Simulation summary

compound & symmetry & case & functional & remark & surface formation energy [J/m^2] \\
\hline
tetragonal MgSrBa$_{2}$ & No. 99 & (110) face, 12.0 Å thick film & BEEF-vdW & doubtful: it includes the strain energy of another functional's geometry & 0.38 \\
hexagonal Sn$_{2}$Ga$_{3}$CoSc$_{3}$ & No. 189 & (10$\bar{1}$0) face, 18.0 Å thick film & PBEsol & - & 0.99 \\
hexagonal PbCuY & No. 186 & (10$\bar{1}$0) face, 3.9 Å thick film & PBEsol & - & 1.29 \\
Sc5MnCu4 & P4/mmm & (110) surface, 4.5 Å film & r2SCAN+rVV10 & - & 1.42 \\